Computed values

Formula  Space group  Functional  Spin-splitting energy ΔE (VB) [meV]  VB spin-splitting coefficient α [eV Å]  Conduction band spin-splitting energy [meV]  k-linear conduction-band spin-splitting coefficient [eV Å]
Li₃BiO₃  P1̄  r2SCAN + SOC  0.00  0.00  0.00  0.00